According to HSE06 (relaxed in HSE06) + transition-state theory with r2SCAN prefactors, an O vacancy with two H inside, in non-crystalline Ga2O3 (site mean) (remark: a learned potential made the glass; not checked against measurements) has a lg(k/s⁻¹) for the lowest-barrier H jump from metal to metal at 100 °C in charge state 0 of 1.2, a lg(k/s⁻¹) for the lowest-barrier H jump from metal to metal at 250 °C in charge state 0 of 4.6 and a lg(k/s⁻¹) for the lowest-barrier H jump from metal to metal at 400 °C in charge state 0 of 6.4.

At the HSE06 (relaxed in HSE06) + transition-state theory with r2SCAN prefactors level, hydrogen interstitial defect in a-In-Zn-O, In/Zn = 1/1 (site mean) (remark: a learned potential made the glass; not checked against measurements; only 6 of 28 sites gave a value; in r2SCAN it would probably ionise first at some sites; a larger cell would probably lower r2SCAN's barrier at most sites) shows a lg(k/s⁻¹) at 100 °C of the lowest-barrier reaction turning metal-bound H into hydroxyl, q = -1 of 2.2, a lg(k/s⁻¹) at 250 °C of the lowest-barrier reaction turning metal-bound H into hydroxyl, q = -1 of 5.3 and a lg(k/s⁻¹) at 400 °C of the lowest-barrier reaction turning metal-bound H into hydroxyl, q = -1 of 7.0.

At the HSE06 + transition-state theory with r2SCAN prefactors level, two H trapped at one O vacancy in amorphous In–Ga–Zn–O with an In:Ga:Zn cation ratio of 1:3:6 (site mean) (remark: a learned potential made the glass; not checked against measurements; a larger cell would probably lower r2SCAN's barrier at some sites) shows a log10 of the rate per second for two metal-bound H converting to H2, lowest-barrier path, charge 0, at 100 °C of -4.0, a log10 of the rate per second for two metal-bound H converting to H2, lowest-barrier path, charge 0, at 250 °C of 1.0 and a log10 of the rate per second for two metal-bound H converting to H2, lowest-barrier path, charge 0, at 400 °C of 3.7.

According to DD-PBE0 + transition-state theory with r2SCAN prefactors, H interstitial in 2:2:1 (In:Ga:Zn) amorphous In-Ga-Zn oxide (site mean) (remark: a learned potential made the glass; not checked against measurements; only 11 of 32 sites gave a value; in r2SCAN it would probably ionise first at some sites; a larger cell would probably lower r2SCAN's barrier at most sites) has a lg(k/s⁻¹) at 100 °C of the lowest-barrier reaction turning metal-bound H into hydroxyl, q = -1 of -2.3, a lg(k/s⁻¹) at 250 °C of the lowest-barrier reaction turning metal-bound H into hydroxyl, q = -1 of 2.1 and a lg(k/s⁻¹) at 400 °C of the lowest-barrier reaction turning metal-bound H into hydroxyl, q = -1 of 4.7.

At the HSE06 + transition-state theory with r2SCAN prefactors level, the H2 interstitial in amorphous InGaZnO4 (mean over sites beside voids) (remark: a learned potential made the glass; not checked against measurements) shows a log10 of the lowest-barrier hop's rate per second, charge 0, H2 moving to another site, at 100 °C of -0.7, a log10 of the lowest-barrier hop's rate per second, charge 0, H2 moving to another site, at 250 °C of 3.0 and a log10 of the lowest-barrier hop's rate per second, charge 0, H2 moving to another site, at 400 °C of 5.1.

According to HSE06 + transition-state theory with r2SCAN prefactors, an O vacancy with two H inside, in non-crystalline In2O3 (site mean) (remark: a learned potential made the glass; not checked against measurements; in r2SCAN it would probably ionise first at some sites) has a log10 k, k in s⁻¹, for the lowest-barrier conversion of two H on metals into one H on metal and one hydroxyl, charge state 0, 100 °C of -2.0, a log10 k, k in s⁻¹, for the lowest-barrier conversion of two H on metals into one H on metal and one hydroxyl, charge state 0, 250 °C of 2.4 and a log10 k, k in s⁻¹, for the lowest-barrier conversion of two H on metals into one H on metal and one hydroxyl, charge state 0, 400 °C of 4.8.

According to HSE06 (relaxed in HSE06) + transition-state theory with r2SCAN prefactors, two H trapped at one O vacancy in amorphous In–Ga–Zn–O with an In:Ga:Zn cation ratio of 4:2:3 (site mean) (remark: a learned potential made the glass; not checked against measurements; in r2SCAN it would probably ionise first at some sites; a larger cell would probably lower r2SCAN's barrier at some sites) has a log10 k, k in s⁻¹, for the lowest-barrier conversion of two H on metals into one H on metal and one hydroxyl, charge state 0, 100 °C of 0.9, a log10 k, k in s⁻¹, for the lowest-barrier conversion of two H on metals into one H on metal and one hydroxyl, charge state 0, 250 °C of 4.3 and a log10 k, k in s⁻¹, for the lowest-barrier conversion of two H on metals into one H on metal and one hydroxyl, charge state 0, 400 °C of 6.3.

At the DD-PBE0 + transition-state theory with r2SCAN prefactors level, two H trapped at one O vacancy in amorphous In–Ga–Zn–O with an In:Ga:Zn cation ratio of 2:3:1 (site mean) (remark: a learned potential made the glass; not checked against measurements; in r2SCAN it would probably ionise first at some sites; a larger cell would probably lower r2SCAN's barrier at some sites) shows a log10 of the rate per second for two metal-bound H converting to H2, lowest-barrier path, charge 0, at 100 °C of -5.6, a log10 of the rate per second for two metal-bound H converting to H2, lowest-barrier path, charge 0, at 250 °C of -0.2 and a log10 of the rate per second for two metal-bound H converting to H2, lowest-barrier path, charge 0, at 400 °C of 2.9.